Ca<sub>2</sub>PtAl<sub>3</sub> in R-3m, Ca-site Mg (MgCa), 12.5% Mg
functional: optB88-vdW
density of states within about 0.4 eV of the Fermi energy: 0.453 states/eV per atom

LaNiGa<sub>3</sub>(100) in I-4m2, 8.4 Å film
functional: r²SCAN
γ<sub>surf</sub>: 1.11 J/m²

CsVI<sub>3</sub>(10-10) in P6<sub>3</sub>/mmc, 13.8 Å film
functional: HSE12
remark: not the ground state
calculated E<sub>gap</sub>: 4.24 eV

VMoNbS<sub>6</sub>, neutral S vacancy (Vac<sub>S</sub>) (next to 1 Nb and 2 V) in a sheet, 27-atom cell
functional: DFT-LDA
total magnetization of the cell: 1.953 μB
maximum local spin moment: 0.484 μB

InPS<sub>2</sub>Se<sub>2</sub> in P1
functional: r²SCAN
calculated largest energy gap near the Fermi level: 2.354 eV
calculated electronic gap between occupied and empty levels: 2.354 eV

La<sub>2</sub>In<sub>2</sub>Zn<sub>2</sub>TeSe<sub>5</sub> in Pm
functional: r²SCAN
polycrystalline transverse sound velocity: 1.639 km/s
Debye temperature from elastic constants: 170.8 K

Ca<sub>2</sub>Pt<sub>4</sub>Zn<sub>3</sub>Ga in P-4m2, neutral Ca interstitial (Ca<sub>i</sub>), 30-atom cell
functional: r²SCAN
maximum displacement of a host atom from its unrelaxed position: 1.368 angstrom

InClBr<sub>2</sub> in C2, neutral Br-on-Cl antisite defect (BrCl), 32-atom cell, from the pure elements
functional: SevenNet-0 (machine-learned potential)
remark: doubtful: it includes the strain energy of another functional's geometry
energy of formation: 0.37 eV